Computed values

Calculations on interstitial Pt in wurtzite GaN (P63mc) (charge +3, spin 1/2, about C1 symmetry, nucleus: Pt with 6 N at 2.05 to 2.40 Å and 4 Ga at 2.40 to 2.71 Å, part of the defect and with the most spin) with DD-PBE0 on HSE06 geometries (remark: transition-metal guests' couplings missed their lab check; this charge is never the stable one; the orbital term is left out, and may be large) yield a ¹⁹⁵Pt dipolar hyperfine constant A_dip (A∥ = A_iso + 2A_dip) of 165 MHz. With PBEsol on HSE06 geometries, we obtain for the (Pt_Si–Ga_Si) defect complex in diamond cubic Si (charge 0, spin 1/2, about Cs symmetry, nucleus: Pt with 3 Si at 2.33 to 2.35 Å and 1 Ga at 2.50 Å, part of the defect and with the most spin) (remark: transition-metal guests' couplings missed their lab check; the orbital term is left out, and may be large) a ¹⁹⁵Pt dipolar hyperfine constant A_dip (A∥ = A_iso + 2A_dip) of 201 MHz. With PBEsol on HSE06 geometries, we obtain for Pt on Ga's site in beta-Ga2O3 (C2/m) (charge 0, spin 1/2, on the Ga site with 6 O at a mean 2.00 Å, about C1 symmetry, nucleus: Pt with 6 O at 2.01 to 2.29 Å, part of the defect and with the most spin) (remark: transition-metal guests' couplings missed their lab check; the orbital term is left out, and may be large) a ¹⁹⁵Pt dipolar hyperfine constant A_dip (A∥ = A_iso + 2A_dip) of 249 MHz.